r2SCAN predicts that Y3RhPd2 (P4/mmm) has an ε′(633 nm) of -5.4 and an imaginary part of the dielectric constant at a wavelength of 633 nm of 9.3.
r2SCAN gives cubic RuPdAl2 (No. 225) an ε′(633 nm) of -2.2 and an imaginary part of the dielectric constant at a wavelength of 633 nm of 15.
r2SCAN gives orthorhombic BaAgZn2 (No. 59) an ε′(633 nm) of -6.8 and an imaginary part of the dielectric constant at a wavelength of 633 nm of 11.
r2SCAN gives tetragonal Fe4Pd5Au (No. 123) an ε′(633 nm) of -8.2 and an imaginary part of the dielectric constant at a wavelength of 633 nm of 21.
r2SCAN gives SmCo2P2 (I4/mmm) an ε′(633 nm) of 4.2 and an imaginary part of the dielectric constant at a wavelength of 633 nm of 17.
r2SCAN predicts that Mg2Ag4In3 (R-3m) has an ε′(633 nm) of -11 and an imaginary part of the dielectric constant at a wavelength of 633 nm of 25.
r2SCAN gives Mg9In2Bi (P4/mmm) an ε′(633 nm) of -25 and an imaginary part of the dielectric constant at a wavelength of 633 nm of 26.
r2SCAN gives tetragonal Sc2RuPt3Si4 (No. 115) an ε′(633 nm) of 4.4 and an imaginary part of the dielectric constant at a wavelength of 633 nm of 19.
r2SCAN gives tetragonal FeNiRh2 (No. 139) an ε′(633 nm) of -20 and an imaginary part of the dielectric constant at a wavelength of 633 nm of 38.
r2SCAN gives epsilon-FeSi-type NiSi an ε′(633 nm) of -4.7 and an imaginary part of the dielectric constant at a wavelength of 633 nm of 22.
r2SCAN predicts that orthorhombic Pd6PtGe (No. 65) has an ε′(633 nm) of -8.6 and an imaginary part of the dielectric constant at a wavelength of 633 nm of 21.
r2SCAN predicts that SrPdAl5 (P4/mmm) has an ε′(633 nm) of -3.7 and an imaginary part of the dielectric constant at a wavelength of 633 nm of 31.